LAK on r2SCAN geometries predicts that heavily Hf-doped α-Ga2O3 (R-3c), [Hf] = 6.5×10²⁰ cm⁻³ (1.56% of Ga sites) (without spin-orbit coupling, periodic arrangement of neutral dopant atoms, undoped bulk r2SCAN cell dimensions) (remark: the same calculation in HSE06 missed its lab check) has a calculated ΔEg (undoped host, same electron density, jellium background) of -0.006 eV, an optical mass of the pristine host at the same free-electron density with compensating jellium of 0.376 mₑ and an unscreened ωp of the jellium-compensated pristine host at equal electron concentration of 1.54 eV.